DFT results

tetragonal VIr₂Pt in P4/mmm was studied in r²SCAN, where its magnitude of the V spin magnetic moment with spin-orbit coupling equals 1.03 μ_B, its magnitude of the Ir spin magnetic moment with spin-orbit coupling equals 0.18 μ_B and its net μ_spin (SOC) equals 0.68 μB per formula unit.

Within r²SCAN+rVV10, tetragonal Ba₂Rh₂SnSi in P4mm is found to have a PDOS(E_F) of barium 5d orbitals per eV per atom of Ba of 0.60, a PDOS(E_F) of rhodium 4d orbitals per eV per atom of Rh of 0.23, a PDOS(E_F) of tin 5s orbitals per eV per atom of Sn of 0.012, a PDOS(E_F) of tin 5p orbitals per eV per atom of Sn of 0.23 and a PDOS(E_F) of silicon 3p orbitals per eV per atom of Si of 0.18.

Within r²SCAN shifted to the HSE06 gap, rhombohedral Ca₃SeO₆ in R-3 is found to have a photon energy hν at the 1 per micron onset of direct absorption of 4.83 eV, a calculated absorption edge offset above E_g of 0.60 eV, a photon energy hν at the 10 per micron onset of direct absorption of 5.47 eV, a direct contribution to the absorption coefficient at 589 nm of 0.00 per μm and an ideal solar conversion efficiency of a 0.5 micron thick PV cell without phonon-assisted absorption of 0.0 %.

Within r²SCAN+rVV10, TlCu(CO3)(OH) in P63/m is found to have a valence-band hole effective mass within the ab plane of 9.9 m_e and a hole effective mass along c of 1.9 m_e.

Within r²SCAN, orthorhombic Ti₅Zn₆In in Immm is found to have a V/N of 16 Å³/atom.

Within r²SCAN, tetragonal Ti₄Co₅Ni in P4/mmm is found to have a V/N of 13 Å³/atom.

Within r²SCAN+U, trilayer nickelate La-438 is found to have a lanthanum 5d occupation number per atom of 1.2, a barycentre of the filled part of the La 5d band referenced to the valence band edge E_v of -3.52 eV, a lanthanum 4f occupation number per atom of 0.2, a barycentre of the filled part of the La 4f band referenced to the valence band edge E_v of -2.52 eV, a nickel 3d occupation number per atom of 8.5 and a barycentre of the filled part of the Ni 3d band referenced to the valence band edge E_v of -2.61 eV.

Within r²SCAN, the Mössbauer hyperfine parameters of 193Ir in rhombohedral SrNi₂Ir in R-3m is found to have an Ir Mössbauer shift δ (w.r.t. Ir metal) of 1.77 mm/s.